Calculated properties

Task: estimate the PET-OMat-S (machine-learned potential) result for a neutral vacant B site (VB) (site 4 of 6) in B20Na3 (space group Cmmm) (46-atom simulation cell, B-rich chemical potentials).
Answer: formation enthalpy 3.37 eV

Q: What does PET-OMat-S (machine-learned potential) give for a neutral Ca vacancy in Ca2Cu3ZnGe4 (space group P-4m2) (30-atom cell, from the pure elements)?
A: The formation enthalpy is 3.15 eV.

Task: estimate the SCAN result for a neutral vacant Al site (VAl) in AlCr3Hf2 (space group R-3m) (24-atom supercell, referenced to the pure elements) (remark: doubtful: it includes the strain energy of another functional's geometry).
Answer: formation enthalpy 3.93 eV

Task: estimate the r2SCAN result for a neutral Y-on-Cu antisite (9-fold site) in YCu2Zn (space group Pnma) (32-atom cell, from the pure elements).
Answer: formation enthalpy 1.76 eV

Task: estimate the r2SCAN+rVV10+SOC result for a neutral interstitial H atom (H(i)) in Br4InOTa (space group P1) (28-atom supercell, referenced to the pure elements).
Answer: formation enthalpy 0.87 eV

Q: What does PBEsol give for a neutral Hf-on-Rh antisite defect (HfRh) in Al2CuGaHf3Rh2 (space group Cm) (27-atom supercell, referenced to the pure elements)?
A: The formation enthalpy is 3.66 eV.

Task: estimate the r2SCAN result for a neutral Ir-on-Ti antisite defect (IrTi) in Ir5Ti (space group Cmmm) (36-atom simulation cell, Ir-rich chemical potentials) (remark: doubtful).
Answer: formation enthalpy 0.28 eV

Q: What does PBEsol give for a neutral vacant Ta site (VTa) (14-fold site) in IrTa8 (space group I4/mmm) (27-atom simulation cell, Ta-rich chemical potentials)?
A: The formation enthalpy is 3.74 eV.

Q: What does LDA give for a neutral vacant Ge site (VGe) in GeH3K (space group Pmn21) (40-atom supercell, referenced to the pure elements) (remark: doubtful: it includes the strain energy of another functional's geometry)?
A: The formation enthalpy is 1.33 eV.

Task: estimate the rev-vdW-DF2 result for a neutral Ta-on-Ru antisite defect (TaRu) (next to 4 Ta and 4 Ti) in NbRu6Ta2Ti3 (space group P-3m1) (36-atom supercell, referenced to the pure elements) (remark: doubtful: it includes the strain energy of another functional's geometry).
Answer: formation enthalpy 0.38 eV

Q: What does PBEsol give for a neutral vacant Pt site (VPt) in GeMgPdPt (space group F-43m) (32-atom supercell, referenced to the pure elements) (remark: doubtful)?
A: The formation enthalpy is 0.78 eV.

Q: What does LDA give for a neutral vacant Mo site (VMo) (site 2 of 2) in Cl3MoN (space group P-1) (40-atom supercell, referenced to the pure elements) (remark: doubtful: it includes the strain energy of another functional's geometry)?
A: The formation enthalpy is 6.90 eV.

Task: estimate the PBEsol result for a neutral vacant Rh site (VRh) in AuLa2Rh3 (space group R-3m) (24-atom supercell, referenced to the pure elements).
Answer: formation enthalpy 1.90 eV

Task: estimate the r2SCAN+rVV10+SOC result for a neutral Pt-on-Ir antisite defect (PtIr) in Ir2PtZr (space group P4/mmm) (32-atom supercell, referenced to the pure elements) (remark: doubtful: it includes the strain energy of another functional's geometry).
Answer: formation enthalpy -0.38 eV

Q: What does MACE-MPA-0 (machine-learned potential) give for a neutral Au-on-La antisite defect (AuLa) (next to 7 Pt) in AuLa4Pt3 (space group Pmm2) (32-atom supercell, referenced to the pure elements)?
A: The formation enthalpy is 1.75 eV.

Task: estimate the PET-OMat-S (machine-learned potential) result for a neutral vacant Ti site (VTi) in Co2PtTi (space group P4/mmm) (32-atom supercell, referenced to the pure elements).
Answer: formation enthalpy 3.98 eV

Task: estimate the PBEsol result for a neutral vacant Te site (VTe) (site 3 of 4) in Cd6MgSe3Te4 (space group R3m) (42-atom supercell, referenced to the pure elements).
Answer: formation enthalpy 2.43 eV

Q: What does PET-OMat-S (machine-learned potential) give for a neutral vacant Ga site (VGa) (site 2 of 6) in AsGa6InSb6 (space group Cm) (42-atom supercell, referenced to the pure elements)?
A: The formation enthalpy is 2.29 eV.

Q: What does HSE06 give for a neutral N-on-C antisite defect (NC) in C6FeMn2N6 (space group P-31m) (30-atom supercell, referenced to the pure elements) (remark: doubtful: it includes the strain energy of another functional's geometry)?
A: The formation enthalpy is 1.81 eV.

Task: estimate the PBEsol result for a neutral S-on-Te antisite (next to 1 Hg and 3 Zn) in HgZn4S2Te3 (space group Cm) (30-atom cell, from the pure elements).
Answer: formation enthalpy -0.56 eV

Task: estimate the HSE06 result for a neutral Zn-on-Zr antisite in ZrCoZnIn (space group F-43m) (32-atom cell, from the pure elements) (remark: doubtful: it includes the strain energy of another functional's geometry).
Answer: formation enthalpy -4.96 eV

Q: What does PBEsol give for a neutral vacant Al site (VAl) in Al3RuTi2 (space group P63/mmc) (36-atom supercell, referenced to the pure elements)?
A: The formation enthalpy is 2.30 eV.

Q: What does MACE-MPA-0 (machine-learned potential) give for a neutral vacant S site (VS) (site 7 of 8) in ordered Hg0.375Zn0.625S (space group Pm) (32-atom supercell, referenced to the pure elements)?
A: The formation enthalpy is 2.08 eV.

Task: estimate the PBEsol result for a neutral vacant Sb site (VSb) in ordered Na2AgP0.5Sb0.5 (space group Amm2) (32-atom supercell, referenced to the pure elements).
Answer: formation enthalpy 2.33 eV

Q: What does PET-OMat-S (machine-learned potential) give for a neutral Ni-on-Mn antisite defect (NiMn) in Fe5Mn2Ni3 (space group P2/m) (40-atom supercell, referenced to the pure elements)?
A: The formation enthalpy is -0.19 eV.

Task: estimate the r2SCAN result for a neutral vacant O site (VO) (next to 3 Al and 1 Li) in ordered spinel Al5LiO8 (56-atom supercell, referenced to the pure elements).
Answer: formation enthalpy 7.24 eV

Task: estimate the PET-OMAD-S (machine-learned potential) result for a neutral vacant Y site (VY) in NSc2Y (space group R-3m) (36-atom supercell, referenced to the pure elements).
Answer: formation enthalpy 0.97 eV

Task: estimate the PET-OMat-S (machine-learned potential) result for a neutral interstitial B atom (B(i)) in ordered Zr0.4Ti0.6N (space group Immm) (50-atom supercell, referenced to the pure elements).
Answer: formation enthalpy 3.87 eV

Task: estimate the HSE06 result for a neutral Al-on-Cu antisite defect (AlCu) (site 4 of 4) in ordered CuGa0.75Al0.25Se2 (space group P1) (32-atom supercell, referenced to the pure elements) (remark: doubtful: it includes the strain energy of another functional's geometry).
Answer: formation enthalpy 2.68 eV

Task: estimate the SevenNet-l3i5 (machine-learned potential) result for a neutral vacant S site (VS) (site 1 of 2) in CdCu2S3SeSn (space group Cm) (32-atom supercell, referenced to the pure elements).
Answer: formation enthalpy 1.41 eV

Q: What does PET-OMAD-S (machine-learned potential) give for a neutral vacant Sn site (VSn) (site 2 of 5) in Ge3Si4Sn5 (space group Pm) (24-atom supercell, referenced to the pure elements)?
A: The formation enthalpy is 1.48 eV.

Task: estimate the r2SCAN result for a neutral native P interstitial (P(i)) in BCa3O3P (space group P63/mmc) (48-atom supercell, referenced to the pure elements).
Answer: formation enthalpy 1.36 eV